DFT results

1. Si2O3Se (Cm): r²SCAN+rVV10 E$_f$ -2.3 eV/atom
2. CoFeSb (I4/m): r2SCAN meta-GGA E$_f$ 0.2 eV/atom
3. Hf$_8$NiSi$_4$Te$_8$ (R-3m): r2SCAN meta-GGA E$_f$ -0.8 eV/atom
4. KLa$_3$SnTe$_3$ (P2$_1$/m): r²SCAN+rVV10 E$_f$ -1.6 eV/atom